Computed values

With r2SCAN+rVV10, we obtain for Ga substituting for Fe in Fe2Al3Si (Fd-3m) (1 in 8) (remark: doubtful: the average over energy may be far from the value at the Fermi level itself, and can even change the other way) a density of states within about 0.4 eV of the Fermi level of 0.494 states/eV per atom.

With HSE06, we obtain for BaCdAsF (P4/nmm) a theoretical band gap of 1.71 eV.

Calculations on a neutral Al-on-C antisite (next to 6 Ti) in HfTi4Al2C3 (R-3m) (40-atom cell) with PBEsol yield a density of states within about 0.4 eV of the Fermi level of 0.399 states/eV per atom.

Calculations on a (10-10) film of Ti6SnSb2 (about 12 Å thick (on the ordered crystal's own axes), with Ta for the outermost Ti) with SG4 yield a density of states within about 0.2 eV of the Fermi level of 0.906 states/eV per atom.